Simulation summary

Within r2SCAN on HSE06 geometries, the fluorine-lanthanum pair (F$_{O}$–La$_{Hf}$) in ferroelectric orthorhombic hafnium dioxide (charge -1, spin 1/2, on the O site with 3 Hf at a mean 2.10 Å, about C1 symmetry, nucleus: Hf with 7 O at 2.05 to 2.25 Å, 3.14 Å from the atom with the most spin) (remark: hardly checked against measurements for such a metal; this charge is never the stable one; the electron may be partly the host's own; the orbital term is left out, and may be large; the isotropic part lacks core polarization) is found to have an A$_{iso}$(¹⁷⁷Hf) of -3.16 MHz and a dipolar ¹⁷⁷Hf hyperfine coupling constant T (A∥ = a$_{iso}$ + 2T) of 7.59 MHz.